crystal & space group & case & functional & result \\
\hline
trigonal CaZn$_{2}$P$_{2}$ & No. 164 & -3% biaxial strain in the (10-10) plane & PBEsol & softest optical mode frequency at q = 0 (negative if unstable) 92.80 cm-1 \\
cubic SrCaNb$_{2}$O$_{6}$ & No. 225 & - & PBEsol & DOS within ~0.2 eV of E$_{F}$ 0.242 states/eV per atom; G$_{H}$ 76.75 GPa; Young's modulus (Voigt–Reuss–Hill average) 203.1 GPa; elastic constant C$_{11}$ 383.7 GPa; elastic constant C$_{12}$ 94.89 GPa; elastic constant C$_{44}$ 48.85 GPa \\
rhombohedral As$_{8}$Te$_{9}$ & No. 166 & - & PBE+D3(BJ) & unit-cell edge length a 4.027 Å; cell length c 94.85 Å; volumetric mass density 6.537 g/cm³; average nearest-neighbor distance 2.829 Å \\
Li2TaNbO6 & R-3 & at 8 GPa & HSE06@PBE & computed E$_{g}$^dir 4.960 eV \\
HfZrTi2Si8 & Cm & +2.4% biaxial strain in the (001) plane & PBEsol & DOS within ~0.4 eV of E$_{F}$ 0.311 states/eV per atom \\
Au2ZnHfS4 & I-42m & - & mBJ & computed E$_{g}$^dir 1.729 eV \\
tetragonal SnGe$_{2}$Se$_{3}$ & No. 139 & - & SevenNet-0 (machine-learned potential) & heat of formation -0.27 eV atom⁻¹ \\
Ba2FeNbO6 & I4/mmm & - & PBEsol & volumetric mass density 6.533 g/cm³; average nearest-neighbor distance 2.173 Å \\